DFT results

With r2SCAN, we obtain for a substitutional germanium impurity at the aluminum site (site 2 of 2) in Al2BGa4P7 (space group R3m, #160) (1/6 substitution) an a-axis lattice constant of 3.782 Å, a unit-cell edge length c of 64.95 Å, a mean distance between the dopant and its 4 nearest neighbours of 2.358 Å and a volume change per atom of 0.051 %.

Calculations on the (110) face of Au4MnY (space group P4/mmm, #123) (10.0 Å slab) with r2SCAN yield a surface energy per unit area of 0.92 J/m².

With HISS, we obtain for Ga4Al2PAs5 (space group R3) a theoretical largest gap near EF of 2.037 eV and a theoretical electronic gap between occupied and empty levels of 2.037 eV.

With SevenNet-0 (machine-learned potential), we obtain for AgInSn3 (space group C2/m, #12) a lowest Γ-point phonon frequency excluding acoustic modes (imaginary reported as negative) of 17.59 cm⁻¹.

With EAM (force field), we obtain for Fe2PdPt (space group P4/mmm, #123) a lowest Γ-point phonon frequency excluding acoustic modes (imaginary reported as negative) of 54.81 cm⁻¹.

With HSE06, we obtain for a substitutional germanium impurity at the copper site in chalcopyrite AlCuS2 (1/10 substitution) an a-axis lattice constant of 5.445 Å, a unit-cell edge length c of 10.32 Å, a mean distance between the dopant and its 4 nearest neighbours of 2.640 Å and a volume change per atom of 2.425 %.

With AM05, we obtain for a substitutional bismuth impurity at the hafnium site in Ca2HfO4 (space group Pbam, #55) (1/4 substitution) a theoretical largest gap near EF of 2.176 eV and a theoretical electronic gap between occupied and empty levels of 0.000 eV.

Calculations on a neutral missing selenium atom (site 3 of 6) in ordered GaTe0.125Se0.75S0.125 (space group P3m1, #156) (48-atom supercell, referenced to the pure elements) with HSE06+D3(BJ) (remark: doubtful: it includes the strain energy of another functional's geometry) yield an E_f of 3.53 eV.